When CdSiSb2 [P4/mmm] is calculated with PBE, the volume is 24.7 Å³/atom.
When TaTiSi2 [Cmmm] is calculated with MACE-MPA-0 (machine-learned potential), the volume is 15.1 Å³/atom.